Calculated properties

formula	space group	system	observed	method	calculated band-gap energy [eV]
BiLi₂Rb₄Sb	Amm2	+1.5% uniaxial strain along [001]	-	HSE06	1.01
Cd₅S₄Se	Imm2	-	-	HSE06	1.86
Ba₂Cu	I4/mmm	on the lattice of Ba2Ag	-	HSE06	0.00
BaGa₄Ge₃	P4/mmm	-	-	GGA-PBEsol	0.00
Sc3Hf2ZrP6	C2/m	-	-	HSE06	0.00
Sc₄Se₃Si	I4/mmm	-	-	GGA-PBEsol	0.00
Rb3InH6	Fm-3m	-	-	WC	1.67
AlFeNiTi	F-43m	+1.5% biaxial strain in the (001) plane	-	LAK	0.00
GaPS₂Se₂	P1	-	-	rMGGAC	2.64
chalcopyrite zinc tin nitride	-	+1% biaxial strain in the (001) plane	-	HSE06	1.18
cadmium diarsenide	I4₁22	-3% biaxial strain in the (001) plane, other dimensions held	unstrained CdAs2 (tetragonal, I4122): band gap = 1.0 eV	PBE0	1.51
LiBeP	P4/nmm	+1.5% uniaxial strain along [001]	-	GW (G₀W₀@PBE)	2.02